DFT results

Calculations on tetragonal Y2ScAuC (space group P4/mmm, #123) with r²SCAN yield an electric field gradient V_zz at Au of 28.3 ×10²¹ V/m², a η_Q(Au) of 0.00, an Au quadrupolar coupling constant C_Q (absolute value) of 375 MHz and a highest Au NQR frequency of 187 MHz.

Calculations on triclinic HgC12N6H8Br2 (space group P-1, #2) with r²SCAN+rVV10 yield an electric field gradient V_zz at Hg of 39.1 ×10²¹ V/m², a η_Q(Hg) of 0.94, a Hg quadrupolar coupling constant C_Q (absolute value) of 366 MHz and a highest Hg NQR frequency of 208 MHz.

With r²SCAN+U, we obtain for trigonal HgInNpI6 (space group P312, #149) an electric field gradient V_zz at Hg of -1.86 ×10²¹ V/m², a η_Q(Hg) of 0.08, a Hg quadrupolar coupling constant C_Q (absolute value) of 17.4 MHz and a highest Hg NQR frequency of 8.73 MHz.

With r²SCAN, we obtain for tetragonal RhPd2Pt (space group P4/mmm, #123) an electric field gradient V_zz at Pd of 0.48 ×10²¹ V/m², a η_Q(Pd) of 0.39, a Pd quadrupolar coupling constant C_Q (absolute value) of 7.59 MHz and a highest Pd NQR frequency of 2.21 MHz.

With r²SCAN, we obtain for tetragonal LaPt2Al2 (space group I4/mmm, #139) an electric field gradient V_zz at Pt of -9.22 ×10²¹ V/m² and a η_Q(Pt) of 0.00.

With r²SCAN, we obtain for tetragonal BaAu2GaGe (space group I-4m2, #119) an electric field gradient V_zz at Au of -7.70 ×10²¹ V/m² and a η_Q(Au) of 0.46.

With r²SCAN, we obtain for tetragonal RuPt (space group P4/nmm, #129) an electric field gradient V_zz at Ru of -0.52 ×10²¹ V/m², a Ru quadrupolar coupling constant C_Q (absolute value) of 5.81 MHz, a highest Ru NQR frequency of 1.74 MHz, an electric field gradient V_zz at Pt of 4.97 ×10²¹ V/m² and a η_Q(Pt) of 0.00.

Calculations on tetragonal Ti2Pd3Au (space group P4mm, #99) with r²SCAN yield an electric field gradient V_zz at Au of -18.9 ×10²¹ V/m², a η_Q(Au) of 0.00, an Au quadrupolar coupling constant C_Q (absolute value) of 250 MHz and a highest Au NQR frequency of 125 MHz.

Calculations on HgH2S (space group C2/m) with r²SCAN+rVV10 yield an electric field gradient V_zz at Hg of -4.04 ×10²¹ V/m², a η_Q(Hg) of 0.40, a Hg quadrupolar coupling constant C_Q (absolute value) of 37.8 MHz and a highest Hg NQR frequency of 19.4 MHz.

With r²SCAN, we obtain for monoclinic Pd2Cu2Au (space group C2/m, #12) an electric field gradient V_zz at Au of 7.79 ×10²¹ V/m², a η_Q(Au) of 0.41, an Au quadrupolar coupling constant C_Q (absolute value) of 103 MHz and a highest Au NQR frequency of 53.0 MHz.

With r²SCAN, we obtain for tetragonal Sr2IrCu3Ge4 (space group P-4m2, #115) an electric field gradient V_zz at Ir of -6.08 ×10²¹ V/m² and a η_Q(Ir) of 0.00.

With r²SCAN, we obtain for hexagonal Ca3IrAl3Si2 (space group P-62m, #189) an electric field gradient V_zz at Ir of -16.6 ×10²¹ V/m² and a η_Q(Ir) of 0.00.

Calculations on monoclinic BaPtSn (space group C2/m, #12) with r²SCAN yield an electric field gradient V_zz at Pt of 33.3 ×10²¹ V/m² and a η_Q(Pt) of 0.52.

Calculations on ScIrSn2 (space group Cmcm) with r²SCAN yield an electric field gradient V_zz at Ir of 12.6 ×10²¹ V/m² and a η_Q(Ir) of 0.35.

With r²SCAN, we obtain for Ba8IrPdPt2 (space group Cmmm) an electric field gradient V_zz at Ir of -4.18 ×10²¹ V/m², a η_Q(Ir) of 0.74, an Ir quadrupolar coupling constant C_Q (absolute value) of 82.4 MHz and a highest Ir NQR frequency of 44.9 MHz.

With r²SCAN+U+rVV10, we obtain for monoclinic RbFe2AuI8 (space group C2/m, #12) an electric field gradient V_zz at Au of -12.4 ×10²¹ V/m², a η_Q(Au) of 0.60, an Au quadrupolar coupling constant C_Q (absolute value) of 164 MHz and a highest Au NQR frequency of 86.8 MHz.